DFT results

N1 Ta2 (P-31m, #162), point defect Ge<sub>N</sub>, most stable of the symmetry-inequivalent sites, chemical-potential limits from the pure elements or the onset of spontaneous vacancies, other compounds neglected by DFT-r2SCAN (remark: not checked against measurements) => solution energy (Ta-rich, Ge from bulk Ge) 3.05 eV, solution energy (N-rich, Ge from bulk Ge) 6.13 eV